Computed values

Y18FeMo5O36 in P-3 was studied in r2SCAN+U, where its density equals 5.32 g/cm³ and its energy above competing phases equals 2 meV/atom.
Within r2SCAN+rVV10, LiNbO2F2 in P21/c is found to have a formation energy of -3.14 eV per atom.
Ti10O13(010) in C2/m (on: cation, u: Ti 3) was studied in r2SCAN+U with 3 eV on Ti, where its adsorption energy of CO on a metal or metalloid ion equals -1.20 eV, its adsorption energy of H2O on a metal or metalloid ion equals -0.85 eV and its adsorption energy of CO on a metal or metalloid ion less that of H2O equals -0.34 eV.
Ge2WO2F6 in Pc was studied in r2SCAN+rVV10, where its net magnetic moment equals 0.00 μB per atom.
Within HSE06 hybrid DFT, Rb5Ba3WSb3O16 in P1 is found to have a calculated least direct gap of 4.77 eV and a calculated band gap with spin-orbit coupling of 4.77 eV.
Within r2SCAN+rVV10, Sr2BeSbAs in I4122 is found to have a volume of 27.2 Å³ per atom.
Within r2SCAN+U, at the ground state's structure, CsSrBr3 in Pnma is found to have an estimated depth of Ce³⁺'s 5d level below the conduction band of 1.89 eV.
Within r2SCAN meta-GGA, Fe4CoSb4 in I4/m is found to have a largest atomic moment of 2.74 μB, a magnetisation of 0.81 T, a size of the spin polarisation at Fermi level of 6 % and a lead of parallel spins over the best other order of 16.7 meV per magnetic atom.
Within r2SCAN meta-GGA, a neutral nickel vacancy defect (Vac_Ni) in Tm15Co20Ni13 in F-43m (Ni-rich conditions) is found to have a formation energy of -0.09 eV.
Within r2SCAN meta-GGA, orthorhombic nickel germanide(011) (NM calculation) is found to have a surface energy of 1.32 J/m².
Ti3Au2C2 in R-3m was studied in DFT (PBEsol), where its density equals 10.19 g/cm³, its energy above competing phases equals 0 meV/atom and its states at Fermi level equals 0.45 per eV per atom.
Within r2SCAN+rVV10, KAgSnTe2(001) in Pnma is found to have an ionization potential of 3.88 eV.